Within HSE06 hybrid DFT, HfInZnZr in I4/mmm is found to have a cell volume per atom of 20.0 Å³/atom.
Within MS-PBEl, CaSe$_2$Sn in C2/m is found to have a cell volume per atom of 27.4 Å³/atom.
Within HISS, Al$_5$P$_4$Sb in I$\bar{4}$ is found to have a cell volume per atom of 21.8 Å³/atom.
GeMo$_2$Si in Pmmm was studied in BEEF-vdW, where its cell volume per atom equals 15.2 Å³/atom.